Formula  Symmetry  Case  Functional  Remark  Fermi contact term for ⁶⁹Ga [MHz]  Axial hyperfine coupling constant b of ⁶⁹Ga (with A∥ = a + 2b) [MHz]
wurtzite gallium nitride  P6_3mc  iron-vacancy pair (Fe_Ga–Va_Ga), charge -2, spin 3, about C1 symmetry, nucleus: Ga with 4 N at 1.93 to 1.95 Å, 3.21 Å from the atom with the most spin  r²SCAN on HSE06 geometries  the isotropic part lacks core polarization; in a test radical the isotropic part was over 25% off the all-electron value  7.01  0.66